Calculated properties

Q: What does r2SCAN meta-GGA give for the (001) facet of RhRe [Pmma, No. 51]?
A: The E_vac − EF is 4.88 eV.

Task: estimate the r2SCAN+rVV10 result for the (001) facet of IrRhBa2Sb2 [P-4m2, No. 115].
Answer: E_vac − EF 2.28 eV